PdHfSi (No. 12)
functional: DFT (r2SCAN)
formation energy: -0.90 eV per atom

RuLu2LiO6 (No. 14)
functional: SOGGA
magnetic moment: 0.30 μB per atom

Al2PdFe (No. 123)
functional: DFT-PBEsol
lowest optical phonon at the zone centre (negative if imaginary): 147.3 cm⁻¹

ZnCd3S4 (No. 121)
functional: Stillinger-Weber (force field)
lowest optical phonon at the zone centre (negative if imaginary): 132.8 cm⁻¹

NiCr4AgSe8 (No. 216)
functional: DFT (r2SCAN)
density of states within about 0.4 eV of the Fermi level: 0.468 states/eV per atom
largest spin moment on one atom: 3.035 μB

MgZnSi (P-62m)
functional: revTPSS
volume: 16.1 Å³ per atom

Sn2GaAg (No. 123)
functional: DFT-PBEsol
bulk modulus: 63 GPa

FeAsTe (P21/c), -3% uniaxial strain along [010]
functional: PET-OMat-S (machine-learned potential)
energy relative to the unstrained cell: 11.62 meV/atom
uniaxial stress, positive in tension: -7.060 GPa

CdTl2GeS4 (No. 121)
functional: TPSSh
calculated band gap: 1.56 eV

Si5CGe4 (No. 119)
functional: HSE03
density of states within about 0.2 eV of the Fermi level: 0.019 states/eV per atom

Cu2AgSn2 (P-3m1)
functional: optB88-vdW
calculated band gap: 0.00 eV

Pt2CdZnMg2O8 (No. 44), +1% uniaxial strain along [010], other dimensions held
functional: hybrid DFT (HSE06)
calculated smallest direct gap: 2.704 eV

AgPdTi4 (No. 65)
functional: SevenNet-0 (machine-learned potential)
volume: 16.9 Å³ per atom

Al4GaAs4Sb (No. 119)
functional: DFT-PBEsol
volume: 24.1 Å³ per atom

Ni2CaSi2N (No. 139)
functional: DFT (r2SCAN)
volume: 13.6 Å³ per atom

Ga2Cs2As2O (No. 12), +2.25% shear strain between [100] and [010]
functional: hybrid DFT (HSE06)
remark: without LO-TO splitting
highest zone-center phonon: 649 cm⁻¹